DFT results

Task: estimate the LDA result for MnNiP (space group P-62m, No. 189) ((0001) plane strained biaxially by +1.5%).
Answer: net spin moment 0.71 μB/atom

Task: estimate the PBE result for Cr3Pd5Cu4 (space group Pmmn, No. 59).
Answer: net spin moment 0.00 μB/atom